| Crystal | Case | Functional | Remark | Result |
|---|---|---|---|---|
| the gas-phase ion-pair formation e⁻ + MnMe(CO)3 → MnMe(CO)2⁻ + CO⁺ + e⁻ | - | B2GP-PLYP-D3(BJ)//ωB97X-D3(BJ) | not checked against measurements; the double hybrid and the other functionals disagree; a ground state's spin is unsure | thermodynamic threshold energy at 0 K 14.79 eV |
| carbon-doped GaAs (F-43m) with a dopant concentration of 3.4×10²⁰ atoms/cm³ (1.56% of the arsenic replaced) | neutral dopants in a periodic supercell, undoped r2SCAN lattice parameters, without SOC | LAK on r²SCAN geometries | not checked against measurements | height of the valence-band maximum (VBM) above the Fermi energy 0.136 eV; depth of E_F below the CB edge 1.445 eV |
| β-trisilicon tetranitride | substitutional Fe on the Si site, charge -2, spin 2, about Cs symmetry, nucleus: N with 2 Si at 1.64 to 1.65 Å and 1 Fe at 1.95 Å, 1.95 Å from the atom with the most spin, mean of 2 alike | HSE06 | - | ¹⁴N isotropic hyperfine coupling constant 1.38 MHz; dipolar hyperfine coupling T of ¹⁴N (A∥ = A_iso + 2T) -0.50 MHz; C_Q(¹⁴N) 1.10 MHz; nuclear quadrupole coupling asymmetry η 0.67; integrated spin magnetization in the atom's Voronoi volume 0.064 electrons; s-projected spin magnetization within the atom's PAW sphere 0.002 electrons |
| dissociation of gaseous Al(GeH3)Cl2 into AlCl2 and GeH3 | - | PBE0-D3(BJ)//ωB97X-D3(BJ) | not checked against measurements | dissociation energy at 0 K 2.87 eV |
| neutral Tc atom interacting with a neutral Ba atom in vacuum | CM-frame energies, classical scattering off the repulsive wall of the lowest electronic state found | scalar-relativistic PBE0 | not checked against measurements | MTCS at 100 eV 5.31 Å²; MTCS at 300 eV 3.50 Å²; MTCS at 1000 eV 1.97 Å²; MTCS at 3000 eV 1.07 Å² |
| Nb (columbium) | Cu at a substitutional site | r2SCAN | the same calculation in PBEsol missed its lab check | V_rel -6.0 Å3; dE_f/dε for biaxial strain in the (110) plane, tension positive 30 meV/%; strain coefficient of the formation energy for uniaxial stress along [100], tension positive 20 meV/% |
| clean (110) surface of molybdenum | reaction Ru(EtCp)2 → C14H17Ru* + H* (by C-H scission; Ru(EtCp)2 = bis(ethylcyclopentadienyl)ruthenium) at a full inhibitor layer of aniline (bound by aniline → C6H6N* + ½ H2; 2.6 per nm²), A = 1.54 nm², P = 10 Pa | transition-state theory on rev-vdW-DF2//r²SCAN+rVV10 | not checked against measurements; a product has no bond to the surface, and might desorb; an unconfirmed saddle; assumes that the H is carried off; other bonds change too; with estimated vibrations | log10 of the net turnover frequency in s⁻¹ at 150 °C, neglecting competing reactions -21.1; log10 of the net turnover frequency in s⁻¹ at 250 °C, neglecting competing reactions -17.4; log10 of the net turnover frequency in s⁻¹ at 350 °C, neglecting competing reactions -14.8 |
| reaction CN* → C* + N* on Ni-terminated δ-Ni2Si(100) (axes b < a < c) | - | optB88-vdW//rev-vdW-DF2 | the same calculation in rev-vdW-DF2 missed its lab check; the surface itself rearranges; a much lower path may exist | activation energy from the adsorbed reactant 2.81 eV |